{"formula": "Ir(111) surface with a 1/4 ML (2×2) oxygen overlayer in fcc hollow sites", "case": "surface Ir atom (bonded to 9 Ir, and to O of the adsorbate; 1.2 Å below the adsorbate-free surface's top heavy atom) beside intact adsorbed acetone, adsorption density 0.98 nm⁻²", "xc": "PBEsol ΔSCF on r²SCAN+rVV10 geometries", "core-level Ir 4f7/2 binding energy (from the Fermi level, calibrated to one measured line) [eV]": 60.54, "core-level Ir 4f7/2 binding-energy shift (relative to the substrate's own line) [eV]": -0.27}